Computed values

Crystal	Symmetry	System	Method	Remark	E_form [eV]
Ba3Ca	Fm-3m	neutral calcium interstitial, barium-rich, 32 atoms/cell	r2SCAN-L	doubtful: it includes the strain energy of another functional's geometry	1.5
SnGe5SSe5	Pm	neutral vacant selenium site (site 5 of 5), 24-atom simulation cell, with respect to the elemental phases	HSE06	doubtful: it includes the strain energy of another functional's geometry	2.3